First-principles data

Within PBE0-D3(BJ)//ωB97X-D3(BJ), the gas-phase dissociative electron attachment e⁻ + TiCl3(hmds) → TiCl2(hmds) + Cl⁻ (hmds: bis(trimethylsilyl)amido) (remark: not checked against measurements) is found to have a reaction threshold energy from thermochemistry at 0 K of 0.38 eV. the gas-phase dissociative electron attachment e⁻ + Ti(OMe)4(SMe2) → Ti(OMe)3(SMe2)⁻ (as loosely held pieces) + OCH3 was studied in B2GP-PLYP-D3(BJ)//ωB97X-D3(BJ) (remark: not checked against measurements), where its reaction threshold energy from thermochemistry at 0 K equals 4.21 eV. Within ωB97M-V//ωB97X-D3(BJ), the gas-phase ion-pair formation e⁻ + AlH2(NMe2) → AlH2⁻ + NMe2⁺ (rearranged) + e⁻ (remark: not checked against measurements) is found to have a reaction threshold energy from thermochemistry at 0 K of 8.76 eV. Within B2GP-PLYP-D3(BJ)//ωB97X-D3(BJ), the gas-phase dissociative ionization e⁻ + Hf(NH2)(NMe2)2 → Hf(NH2)(NMe2) + NMe2⁺ (rearranged) + 2 e⁻ (remark: not checked against measurements) is found to have a reaction threshold energy from thermochemistry at 0 K of 9.55 eV. the gas-phase dissociative electron attachment e⁻ + Ni(CO)2(NCMe) → Ni(CO)2⁻ + MeCN (NCMe: acetonitrile) was studied in PBE0-D3(BJ)//ωB97X-D3(BJ) (remark: not checked against measurements; the double hybrid and the other functionals disagree), where its reaction threshold energy from thermochemistry at 0 K equals 0.38 eV. Within ωB97M-V//ωB97X-D3(BJ), the gas-phase ion-pair formation e⁻ + InCl2(hfac) → InCl2⁺ + hfac⁻ + e⁻ (hfac: hexafluoroacetylacetonato) (remark: not checked against measurements) is found to have a reaction threshold energy from thermochemistry at 0 K of 7.87 eV. the gas-phase ion-pair formation e⁻ + PhCF3 → C7H4F3⁺ (SMILES FC(F)(F)c1[c]cccc1) + H⁻ + e⁻ (parent molecule: trifluoromethylbenzene) was studied in CCSD(T)//ωB97X-D3(BJ) (remark: not checked against measurements), where its reaction threshold energy from thermochemistry at 0 K equals 12.93 eV. Within ωB97M-V//ωB97X-D3(BJ), the gas-phase ion-pair formation e⁻ + Pt(OH)(dmap) → Pt(OH)⁻ + dmap⁺ (rearranged) + e⁻ (dmap: 1-dimethylamino-2-propoxo) (remark: not checked against measurements) is found to have a reaction threshold energy from thermochemistry at 0 K of 6.66 eV. the gas-phase ion-pair formation e⁻ + Ti(NCO)(NMe2)3 → Ti(NMe2)3⁺ + NCO⁻ + e⁻ was studied in B2GP-PLYP-D3(BJ)//ωB97X-D3(BJ) (remark: not checked against measurements), where its reaction threshold energy from thermochemistry at 0 K equals 7.04 eV. Within B2GP-PLYP-D3(BJ)//ωB97X-D3(BJ), the gas-phase ion-pair formation e⁻ + SeCl(NHtBu) → Se(NHtBu)⁺ + Cl⁻ + e⁻ (remark: not checked against measurements) is found to have a reaction threshold energy from thermochemistry at 0 K of 6.63 eV. the gas-phase ion-pair formation e⁻ + AsH2(hmds) → AsH(hmds)⁺ + H⁻ + e⁻ (hmds: bis(trimethylsilyl)amido) was studied in ωB97M-V//ωB97X-D3(BJ) (remark: not checked against measurements), where its reaction threshold energy from thermochemistry at 0 K equals 8.71 eV. the gas-phase dissociative ionization e⁻ + AlCl3(py) → AlCl2(py) + Cl⁺ + 2 e⁻ (py: pyridine) was studied in CCSD(T)//ωB97X-D3(BJ) (remark: not checked against measurements), where its reaction threshold energy from thermochemistry at 0 K equals 18.26 eV. Within ωB97M-V//ωB97X-D3(BJ), the gas-phase dissociative electron attachment e⁻ + TaCl4(hfac) → TaCl3(hfac)⁻ + Cl (hfac: hexafluoroacetylacetonato) (remark: not checked against measurements) is found to have a reaction threshold energy from thermochemistry at 0 K of 0.47 eV. the gas-phase dissociative ionization e⁻ + Si(NMe2)2(OMe) → Si(NMe2)(OMe) + NMe2⁺ (rearranged) + 2 e⁻ was studied in r2SCAN-D4//ωB97X-D3(BJ) (remark: not checked against measurements), where its reaction threshold energy from thermochemistry at 0 K equals 7.90 eV. Within r2SCAN-D4//ωB97X-D3(BJ), the gas-phase dissociative ionization e⁻ + Co(CO)(NO)(NMe3) → Co(CO)(NMe3) + NO⁺ + 2 e⁻ (remark: not checked against measurements) is found to have a reaction threshold energy from thermochemistry at 0 K of 11.93 eV. the gas-phase dissociative ionization e⁻ + ScCl3(py) → ScCl2(py)⁺ + Cl + 2 e⁻ (py: pyridine) was studied in r2SCAN-D4//ωB97X-D3(BJ) (remark: not checked against measurements), where its reaction threshold energy from thermochemistry at 0 K equals 11.01 eV.